{"compound": "Fe2CoAl (110)", "space_group": "P4/mmm, no. 123", "system": "7.7 Å film", "method": "MACE-MPA-0 (machine-learned potential)", "surface energy per unit area [J/m^2]": 2.0}